Q: What does DFT (PBEsol) give for Cd4Hg2SeS5 in P3m1 (+4.5% biaxial strain in the (11-20) plane)?
A: The strain normal to the (11-20) plane is -4.271 %.